Compound & Symmetry & Case & Functional & Remark & Result \\
\hline
InGa2S4 & No. 44 & - & r²SCAN+rVV10 & - & net magnetic moment μ 0.00 μB/atom \\
zinc-blende HgTe & - & face: (1 0 0) & LDA & - & area fraction of {100} facets in the Wulff shape 26 % \\
Cu2In2O5 & Pna21 & - & r²SCAN+U+rVV10 & - & modulus of elasticity in shear 59 GPa; E-modulus 156 GPa \\
Ni2BeAl & No. 225 & - & r2SCAN & - & formation enthalpy -0.51 eV per atom \\
Bi6MgO4(PO4)4(-111) surface & No. 2 & against: InP & HSE06, as a correction to r²SCAN & the crystal distorts in a learned potential & ionization energy I from DFT-HSE06 7.11 eV; HSE06 electron affinity 2.30 eV \\
Y2Pd6B(21-31) surface & No. 166 & - & r2SCAN & - & γ_surf 1.52 J m-2 \\
Ti25Mo5N29 & No. 75 & neutral N monovacancy, under nitrogen-rich conditions & r2SCAN & - & E_f 1.61 eV \\
Ac2S3 & Pnma & - & r2SCAN & - & r2SCAN high-frequency relative permittivity 5.94 \\
Bi23MoAs8Te24 & No. 1 & - & r²SCAN+rVV10 & - & formation enthalpy -0.11 eV per atom \\
UReB4 & No. 55 & - & r2SCAN & - & Wulff shape elongation 1.01; ECS flatness 1.02; surface area fraction of the dominant form on the equilibrium crystal shape 36 %; weighted surface energy of the Wulff shape 2.62 J m-2; 5 nm particle formation energy -0.363 eV per atom; sphericity of the Wulff shape 0.95 \\
CaCu6O8 & No. 225 & - & r2SCAN & - & crystal density 4.75 g/cm^3; signed distance to the hull of all other phases (positive above) 78 meV per atom; cohesive energy per atom 4.25 eV per atom; total DOS at the Fermi energy 0.16 per eV per atom \\
Ca3CdZnAs2S2 & No. 166 & neutral S monovacancy & r²SCAN+rVV10 & - & vacancy-induced change in total magnetic moment 0.00 μ_B \\